Calculated properties

We ran HSE06+D3(BJ) on WSeTe in P-3m1 and found that its computed smallest direct gap is 0.909 eV.

We ran RS-DDH on SrMgO<sub>4</sub> in C2 (+1.5% biaxial strain in the (100) plane) and found that its computed smallest direct gap is 6.418 eV and its median energy of the optical transitions is 13.03 eV.

We ran r2SCAN+D4 on C<sub>18</sub>H<sub>14</sub>N<sub>2</sub>S<sub>4</sub> in P2<sub>1</sub>/c and found that its computed smallest direct gap is 2.560 eV.

We ran HSE06+D3 on CBrN in P4/nmm and found that its computed smallest direct gap is 6.761 eV.